DFT-r2SCAN run on amorphous InGaZnO4 of low density (5.53 g/cm³), O atom (bonded to 3 In and 1 Ga; 2.74 Å from the defect) at an O vacancy (charge 0; the missing O was bonded to 2 In, 1 Ga and 1 Zn; nearest metals Zn at 1.5 Å, Ga at 1.6 Å, In at 2.3 Å, In at 2.6 Å and Zn at 3.8 Å) (remark: not checked against measurements; a learned potential made the glass; with the core hole its sign may differ) finished: initial-state O 1s binding-energy shift (relative to its element's mean in the defect-free film) = 0.14 eV, initial-state O 1s binding-energy shift (relative to the same atom without the defect) = 0.20 eV